First-principles data

formula & space group & case & method & computed band gap [eV] & lab value \\
\hline
2H-niobium disulfide & - & (0001) in-plane biaxial strain of -2.4% & HSE06+D3(BJ) & 0.0 & unstrained NbS2 (2H, P63/mmc): band gap 0 eV (a metal, no gap) \\
Sr$_3$GaPO$_3$ & P6$_3$/mmc & - & HSE06 & 1.5 & - \\